{"compound": "Cu2InAlO4", "space_group": "C2/m", "method": "GGA-PBEsol", "formation enthalpy [eV/atom]": -1.57}
{"compound": "GeSi4C5", "space_group": "R3m", "system": "+3% biaxial strain in the (0001) plane", "method": "GGA-PBE", "electron effective mass m* [m_0]": 0.33}